NH2NH adsorbed on Mo(110) precovered with 1.7 (Cp) per nm², 1.75 nm² cell
functional: rev-vdW-DF2
remark: this method missed its lab check on clean surfaces
ΔE_form (ref. NH3(g) and H2(g)): -0.15 eV

rutile-type TiO2 with 4 substitutional Al on the Ti sublattice and 2 vacancies on the O sublattice per 8-formula-unit cell, lowest-energy ordering found, stress-free lattice, symmetry P1, ideal rutile axes chosen so that a ≤ b, single domain, mechanically clamped response at 0 K
functional: DFT (PBEsol)
remark: the same calculation in r2SCAN+rVV10 missed its lab check; the rutile cell is probably only metastable; undoped rutile TiO2 comes out much too soft
lowest principal static dielectric constant: 18.3
intermediate principal component of the diagonalized static dielectric tensor: 21.4
largest eigenvalue of the static dielectric tensor: 33.6

IrAl [#221], Al–vacancy pair on the Ir sublattice
functional: r2SCAN meta-GGA
remark: not checked against measurements; pairs of vacancies form at almost no cost in this crystal
complex binding energy (Ir vacancy and Al on Ir's site, > 0 is attractive): 0.16 eV

Ru(0001), with a quarter layer of O in hcp hollows (2×2), Cl atom (bonded to Si, and to Ru of the surface) of intact adsorbed SiMe2Cl2, coverage 0.99 per nm²
functional: r2SCAN on r2SCAN+rVV10 geometries
remark: at best metastable, as a reacted form is lower
ground-state partial charge on Cl from Bader analysis: -0.71 e
Cl Bader charge (core-hole state, incl. hole charge): -0.10 e
screening electrons gained by the adsorbate with the core hole (Bader count, which overstates charge transfer): 0.35

free-standing (010) slab of monoclinic (P21/c) Hf0.5Zr0.5O2 with 5 cation layers, layered order with Hf and Zr each on every other plane, no surface passivation
functional: LDA on r2SCAN+rVV10 geometries
remark: not checked against measurements; it may have no barrier to the lower form; only metastable
γ_surf (mean of both faces): 1.99 J m-2
relative energy ΔE referenced to monoclinic P21/c bulk: 658.6 meV per cation
absolute vacuum-level difference between the two surfaces: 0.17 eV

Si0.5Ge0.5(100)-(2×1), with one F on each dimer atom, etch step (*Si)2(*SiF)GeF + H(g) → (*Si)(*SiF)GeHF + *Si• (H• breaking the Ge-Si back bond, from the Ge side), one Ge at the site coordinated before the step to F at 1.74 Å and Si at 2.40, 2.41 and 2.46 Å, 1.22 nm² simulation cell
functional: r2SCAN+rVV10
remark: one random arrangement of the alloy; other bonds change too
zero-point vibrational energy correction to the reaction energy, separated reactants to product: 0.19 eV

in-layer Ti interstitial defect in free-standing ML 2H-WSe2
functional: r2SCAN+rVV10
remark: the same atoms are lower as another defect; such values missed their lab check
(1+/0) donor level above the valence band: 0.05 eV
(1+/0) donor level below the conduction band: 1.65 eV
(+1/0) transition level referenced to vacuum: -5.29 eV
(0/1-) acceptor level above the valence band: 1.68 eV
(0/1-) acceptor level below the conduction band: 0.02 eV
(0/-1) transition level referenced to vacuum: -3.67 eV

SiH4 adsorbed on α-cristobalite SiO2(101) with 4.9 OCH3 per nm², coverage 0.61 per nm², intact
functional: RPA+rSE@PBEsol//r2SCAN+rVV10
remark: not checked against measurements
adsorption energy, negative when adsorption is favourable: -0.25 eV

bare W(110), surface W atom (bonded to H and 10 W, and to C of the adsorbate; 0.1 Å above the adsorbate-free surface's top heavy atom; one of 4 alike) beside intact adsorbed RuCp2, coverage 0.88 per nm²
functional: PBEsol ΔSCF on r2SCAN+rVV10 geometries
remark: its lab check passed, but had no case like this; partly dissociated, with a bond stretched by over 18%
W 4f7/2 core-electron binding energy (CEBE) from EF on a scale anchored to one measured line: 31.29 eV
XPS chemical shift of W 4f7/2 from the substrate component: -0.10 eV

V_O defect in the W(110)–m-HfO2(010)–W(110) sandwich, interface 1, m-HfO2 side, 9.7 Å from the electrode's surface plane, site bonded to 3 Hf, 9.4×10¹³ /cm²
functional: LAK
remark: one site in one model; not checked against measurements
E_f at the electrode's EF (O2 molecule reference): 6.76 eV
E_scav(O), this site → interstitial in the electrode interior (negative = exothermic): 7.56 eV
ΔE for O transfer from this site to the nearest interface (negative = exothermic): 1.89 eV

monoclinic HfO2(-111) hydroxylated to 2.3 bridged and 2.3 terminal OH groups/nm², C atom (in C3H9HfNO; bonded to 3 H and N) of the adsorbed product of the step (O)2Hf(NEtMe)2* + H2O → (O)2Hf(NEtMe)(OH)* + HNEtMe (earlier: Hf(NEtMe)4 binds at O-H and loses NEtMe as HNEtMe, then the grafted group loses NEtMe as HNEtMe to another O-H), surface coverage 0.76 nm⁻²
functional: r2SCAN on r2SCAN+rVV10 geometries
remark: the product may have lower forms
ground-state partial charge on C from Bader analysis: 0.35 e
C Bader charge (core-hole state, incl. hole charge): -0.74 e
screening electrons gained by the adsorbate with the core hole (Bader count, which overstates charge transfer): 0.15

otherwise H-covered Ge(001)-2×1, reaction BH3(g) → BH2* + H* (dissociative adsorption) at the two atoms of one dimer (bare Ge and bare Ge), 2.56 nm² cell
functional: HSE06-D3(BJ)//r2SCAN+rVV10 with a ωB97M-V cluster correction
remark: not checked against measurements
reactant adsorption energy (negative if bound): -1.39 eV

clean (110)-oriented NiAl surface, C atom (bonded to H and 2 C, and to Ni of the surface) of intact adsorbed hexafluoroacetylacetone (enol), surface coverage 1.08 nm⁻²
functional: r2SCAN ΔSCF on r2SCAN+rVV10 geometries
remark: not checked against measurements
core-level C 1s binding-energy shift (relative to C bonded to H and 2 C in gaseous Hhfac, after adding the adsorbate-free surface's work function): -2.41 eV
initial-state part of the C 1s shift (relative to C bonded to H and 2 C in gaseous Hhfac, after adding the adsorbate-free surface's work function): 0.72 eV
final-state (screening) part of the C 1s shift (relative to C bonded to H and 2 C in gaseous Hhfac, after adding the adsorbate-free surface's work function): -3.13 eV

2H-MoS2 (P63/mmc) with V on 2% of the Mo sites (3.7×10²⁰ cm⁻³), bulk layered crystal, periodic array of neutral dopants, at the undoped r2SCAN+rVV10 lattice, no spin-orbit coupling
functional: TASK on r2SCAN+rVV10 geometries
remark: the same calculation in HSE06 missed its lab check
hole optical effective mass: 0.770 m_0
unscreened free-carrier plasma energy: 0.813 eV

Cu(111) with 4.6 Cl per nm² on its terrace, etch step *CuCl + *Cl → CuCl2(g) (the Cu is an adatom, and takes Cl from the terrace), 0.88 nm² cell
functional: rev-vdW-DF2//r2SCAN+rVV10
remark: not checked against measurements; its electronic state is in doubt; the open-shell product is less sure
reaction energy to the separated products: 2.65 eV
desorption energy (E_des) of the gas-phase product: 3.01 eV

interstitial H at the Σ5 (310)[001] symmetric tilt grain boundary in fluorite CoSi2, boundary loaded with 1.12 solute atoms per nm²
functional: RPBE
remark: not checked against measurements; a lower structure may exist
segregation energy from the same sort of site in bulk CoSi2 (negative if bound) at the most stable site: -0.70 eV

amorphous Si3N4 with 4.3 NH2 and 4.3 NH per nm², reaction Ru(tmm)(CO)3 → Ru(tmm)(CO)2* + CO (Ru(tmm)(CO)3 = tricarbonyl(trimethylenemethane)ruthenium) at a full inhibitor layer of 2,2,6,6-tetramethyl-3,5-heptanedione (enol) (bound by Hthd + NH2* → C11H19O2* + NH3; 1.7 per nm²), less one molecule per cell,, 1.16 nm² cell
functional: optB88-vdW//r2SCAN+rVV10
remark: not checked against measurements; its edge-sharing tetrahedra may be unusually reactive; one patch of a glass that a learned potential made; the reference layer relaxed to a lower form; the slab has a lower form
energy of the transition state with respect to the separated reactants: 0.83 eV
activation energy Ea referenced to the adsorbed state: 1.78 eV
TS energy on the inhibited surface relative to that on the uninhibited surface, each at its best site: 0.12 eV
energy change of reaction from isolated reactants to adsorbed products: 0.33 eV
reaction energy to the fully separated products, referenced to the separated reactants: 0.66 eV

InGaZnO4 quenched into the amorphous state at 3 K ps⁻¹, Zn atom (bonded to 4 O; 2.74 Å from the defect) at an O vacancy holding two H (charge +2; as one H on metal and a hydroxyl; the missing O was bonded to 3 In and 1 Zn; nearest metals In at 2.1 Å, In at 2.1 Å, In at 2.6 Å, Zn at 2.7 Å and Ga at 3.2 Å)
functional: HSE06 on r2SCAN geometries
remark: such values missed their lab check; a learned potential made the glass
C_Q(⁶⁷Zn): 19.3 MHz

vacancy of Mo beside O on S's site in free-standing monolayer 2H-MoS2
functional: HSE06 hybrid DFT
remark: the spin is unsure; such sites, shapes and spins missed their lab check
net spin magnetic moment (q = +1): 3 Bohr magnetons

Si4O5N2/Si(001) interface, Si dangling bond (backed by three Si, a model of the Pb1 centre) near the interface, 1.0 Å into the Si from interface 2, total charge 0, reaction: Si-H + HF → Si-F + H2
functional: r2SCAN+rVV10
remark: one path at one site in one model; not checked against measurements
barrier for the forward reaction: 1.33 eV
backward barrier: 1.82 eV
reaction energy: -0.50 eV

polar Pca2₁ Hf0.5Zr0.5O2 containing Sc on 6.25% of cation sites together with compensating O-site vacancies on 1.56% of O sites, film orientation (111), -2% biaxial strain, single quasi-random Hf15Zr15Sc2O63 supercell, lowest unconstrained path located for switching 32 formula units
functional: r2SCAN+rVV10
remark: not checked against measurements
barrier height for polarization switching: 29.1 meV per formula unit

amorphous Si2N2O substrate exposing 1.7 NH2, 3.4 OH and 3.4 NH sites per square nanometer, PH3 adsorbed, lateral cell area: 1.18 nm²
functional: ωB97M-V//r2SCAN+rVV10
remark: not checked against measurements; one patch of a glass that a learned potential made; the slab has a lower form
molecular ΔE_ads (negative for binding): -0.37 eV

TiCl4 adsorbed on Ir(111), with a quarter layer of O in fcc hollows (2×2), coverage 0.98 per nm², intact
functional: r2SCAN+rVV10
shortest Cl-Ir bond length between adsorbate and surface: 2.40 angstrom
shortest Ti-O bond length between adsorbate and surface: 1.97 angstrom
largest change in titanium-chlorine bond length on adsorption: 0.293 angstrom

the reaction ZrI2* + H* → ZrI* + HI* on Si-terminated ZrSi2(021) (axes c < a < b)
functional: harmonic transition-state theory on rev-vdW-DF2
remark: this method missed its lab check on barriers; probably too high; only an estimate, as no saddle converged
log10 k_fwd (s⁻¹ per site, unit coverages) at 200 °C: -11.4
log10 k_fwd (s⁻¹ per site, unit coverages) at 300 °C: -6.9
log10 k_fwd (s⁻¹ per site, unit coverages) at 400 °C: -3.7
log10 of the reverse reaction rate per site in s⁻¹ at unit coverages and 300 °C: 10.3

monoclinic P21/c phase of ZrO2 with 1.56% of the O atoms removed for charge compensation and 6.25% of the cations replaced by Al, layer by layer, in adjacent cation planes normal to the b axis of the ferroelectric phase, supercell of Zr30Al2O63, σij = 0 for all components
functional: DFT-LDA
remark: not checked against measurements
computed E_gap (counting any defect levels): 3.59 eV

TiSi2 [#70], Hf_Si defect, axes labelled so that c > b > a
functional: r2SCAN meta-GGA
ΔV_rel, 192-site supercell: 11.9 Å³
shortest defect–Si distance: 2.67 angstrom
Bader net charge of the hafnium atom forming the defect: 0.99 e

the aqueous cleavage of the Si-O bond of Si(CH3)3-OSiH3 (a cluster model of a low-k organosilicate) by H2SO4, 3 further explicit waters, etchant at 1 mol/L, its parts already together, direct path with no adduct
functional: ωB97M-V/SMD//B3LYP-D4
remark: this method missed its lab check
G(reactant complex) − G(separated reactants) at 25 °C: 22.7 kJ/mol
activation free energy with respect to the isolated reactants at 25 °C (Si–O scission with new Si–O bond formation and 2 H transfers): 88.1 kJ/mol
ΔG(separated reactants → product complex) at 25 °C: 25.7 kJ/mol

amorphous TiO2, one Ne atom, at one cell's bottleneck, in a ring of 5 Ti and 5 O atoms, centred 1.34 Å from the nearest atom of the undisturbed glass, closest contact Ne to O 2.27 Å, at the transition state
functional: r2SCAN+rVV10
remark: a learned potential made the glass; bonds of the glass change; the top is approximate, as no saddle converged
Bader charge on Ne: -0.06 e
maximum displacement magnitude among the glass matrix atoms: 0.95 angstrom
glass-network distortion energy ΔE_dist: 1.21 eV

surface reaction CH3N(C)CH3_ads → CH3N(C)CH2_ads + H_ads on single-crystal Co(0001)
functional: harmonic transition-state theory on rev-vdW-DF2
remark: this method missed its lab check on barriers
log10 of the forward rate constant in s⁻¹ at 200 °C: 0.6
log10 of the forward rate constant in s⁻¹ at 300 °C: 2.6
log10 of the forward rate constant in s⁻¹ at 400 °C: 4.0
log10 of the reverse reaction rate per site in s⁻¹ at unit coverages and 300 °C: 7.0

HfO2:Ti (Pca2₁, Ti on 6.25% of cation sites), (111) thin film, in-plane biaxial strain -1%, one Hf30Ti2O64 quasirandom supercell, homogeneous ferroelectric switching with the path passing through the tetragonal polymorph
functional: r2SCAN+rVV10
remark: not checked against measurements; the tetragonal structure is distorted
barrier height for polarization switching: 76.6 meV per formula unit
energy of the polarization-reversed state with respect to the starting state, for a fixed dopant arrangement: 0.2 meV per formula unit
spontaneous polarization Ps (half the switched charge along c): 56.6 μC/cm²
spontaneous polarization along the film normal: 33.4 μC/cm²

clean TiN (100) facet, bis(ethylcyclopentadienyl)ruthenium adsorbed on a full inhibitor layer of hexafluoroacetylacetone (enol) (bound by Hhfac → C5HO2F6* + ½ H2; 2.8 per nm²), less one molecule per cell,, lateral cell area: 1.78 nm²
functional: r2SCAN+rVV10
remark: its electronic state is in doubt
d_min(H_molecule–F_inhibitor): 2.48 angstrom
vertical position of the precursor's Ru atom relative to the topmost non-hydrogen atom of the unperturbed layer, positive above: 1.6 angstrom
Q_Bader(adsorbate): 0.08 e

adsorbed Al(N(CH3)2)3 on the aluminum-terminated (100) surface of RuAl
functional: r2SCAN+rVV10//rev-vdW-DF2
remark: the same calculation in rev-vdW-DF2 missed its lab check on binding energies
adsorption free energy in the harmonic approximation at 200 °C and 10 Pa: -1.54 eV
adsorption free energy in the harmonic approximation at 300 °C and 10 Pa: -1.22 eV
adsorption free energy in the harmonic approximation at 400 °C and 10 Pa: -0.90 eV